PET-OMat-S (machine-learned potential) predicts that CdHgSTe in P3m1 has a lowest zone-center optical phonon frequency (negative if imaginary) of 16.28 1/cm.